{"formula": "B19 TiPd", "sg": "Pmma", "xc": "r²SCAN", "remark": "the magnetic order is undecided", "largest atomic magnetic moment [Bohr magnetons]": 0.70, "saturation magnetization [T]": 0.00, "magnitude of the spin polarization at the Fermi level [%]": 0.00, "E(lowest non-FM order) − E(FM) [meV per magnetic atom]": -2}